Q: What does r2SCAN+rVV10 give for LaGdO2I2 (space group No. 99)?
A: The layer exfoliation energy is 16.3 meV/Å^2, the E_exf is 45 meV atom⁻¹, the vacuum potential jump across the isolated layer is 0.27 eV and the layer thickness z_max − z_min from atomic coordinates is 6.11 angstrom.

Q: What does r2SCAN+rVV10 give for SrV2F12 (space group No. 115)?
A: The layer exfoliation energy is 9.4 meV/Å^2, the E_exf is 17 meV atom⁻¹, the single-layer ionisation potential is 10.28 eV and the electron affinity (EA) of a single layer is 6.93 eV.

Q: What does r2SCAN+U+rVV10 give for InCrF6 (space group No. 12)?
A: The layer exfoliation energy is 20.6 meV/Å^2, the E_exf is 64 meV atom⁻¹, the single-layer ionisation potential is 8.30 eV and the electron affinity (EA) of a single layer is 4.70 eV.

Task: estimate the r2SCAN+U+rVV10 result for FeSb2F12 (space group No. 2).
Answer: layer exfoliation energy 18.0 meV/Å^2, E_exf 29 meV atom⁻¹, single-layer ionisation potential 8.07 eV and electron affinity (EA) of a single layer 5.55 eV

Task: estimate the r2SCAN+rVV10 result for MnIrSe4 (space group No. 10).
Answer: layer exfoliation energy 29.8 meV/Å^2, E_exf 114 meV atom⁻¹, density of states D(E_F) of the free-standing layer 0.49 per eV per atom, monolayer work function 5.58 eV and net magnetisation M of the isolated layer 0.12 μB per formula unit

Task: estimate the r2SCAN+rVV10 result for Ba8RhPt3 (space group No. 166).
Answer: layer exfoliation energy 31.6 meV/Å^2, E_exf 189 meV atom⁻¹, density of states D(E_F) of the free-standing layer 0.85 per eV per atom, monolayer work function 2.25 eV and layer thickness z_max − z_min from atomic coordinates 3.24 angstrom

Task: estimate the r2SCAN+rVV10 result for AuNb2S4 (space group P3m1).
Answer: layer exfoliation energy 25.2 meV/Å^2, E_exf 35 meV atom⁻¹, exfoliation energy from a more stable stacking 27.4 meV/Å^2, density of states D(E_F) of the free-standing layer 0.36 per eV per atom and vacuum potential jump across the isolated layer 0.10 eV

Task: estimate the r2SCAN+rVV10 result for CaSO4·2H2O (space group No. 15).
Answer: layer exfoliation energy 25.9 meV/Å^2, E_exf 34 meV atom⁻¹, exfoliation energy E_exf with the layer frozen at its bulk geometry 50.3 meV/Å^2, exfoliation energy from a more stable stacking 38.7 meV/Å^2 and single-layer ionisation potential 7.05 eV

Task: estimate the r2SCAN+rVV10 result for LaGeI (space group No. 164).
Answer: layer exfoliation energy 13.8 meV/Å^2, E_exf 38 meV atom⁻¹, density of states D(E_F) of the free-standing layer 0.38 per eV per atom, monolayer work function 4.18 eV and layer thickness z_max − z_min from atomic coordinates 8.30 angstrom

Q: What does r2SCAN+rVV10 give for C3H2KN5O5 (space group No. 14)?
A: The layer exfoliation energy is 26.5 meV/Å^2, the E_exf is 29 meV atom⁻¹, the exfoliation energy E_exf with the layer frozen at its bulk geometry is 36.7 meV/Å^2 and the single-layer ionisation potential is 5.61 eV.

Q: What does r2SCAN+rVV10 give for SnS2 (space group P-3m1)?
A: The layer exfoliation energy is 15.9 meV/Å^2, the E_exf is 61 meV atom⁻¹ and the single-layer ionisation potential is 7.11 eV.

Task: estimate the r2SCAN+rVV10 result for C18H16CoN6O2S2 (space group No. 2).
Answer: layer exfoliation energy 16.2 meV/Å^2, E_exf 25 meV atom⁻¹, single-layer ionisation potential 5.33 eV and electron affinity (EA) of a single layer 3.90 eV